Computed values

ScNb3O6 (space group No. 182) | r²SCAN | elastic shear modulus: 118 GPa | tensile modulus: 289 GPa
MgBe3Se4 (space group No. 215), temperature: 300 | Boltzmann equation in PET-MAD, on a structure that the potential relaxed and DFT didn't | orientationally averaged κph at T = 300 K from the BTE with MLIP force constants: 30.82 W/m·K | highest principal lattice thermal conductivity at 300 K from the Peierls–Boltzmann equation with a machine-learned force field: 30.82 W/m·K | Boltzmann-transport lattice thermal conductivity κl along the poorest-conducting direction at 300 K from a machine-learned force field: 30.82 W/m·K | max/min LTC anisotropy at 300 K (MLIP-BTE): 1.00 | mean phonon thermal conductivity κph at 300 K for isotopically pure material (Boltzmann transport, machine-learned force field): 35.56 W/m·K | MLIP-BTE average phonon linewidth normalized by frequency at 300 K: 0.58 %
Nb2Mo2C3 (space group No. 12) | PBEsol | volumetric mass density: 8.29 g/cm³ | energy above the lowest-energy combination of other phases: 37 meV per atom | total density of states (TDOS) at EF: 0.47 per eV per atom
Be2Al (space group No. 227), spin-orbit: if heavy | linear response in r²SCAN | electron-phonon mass enhancement parameter λ: 0.61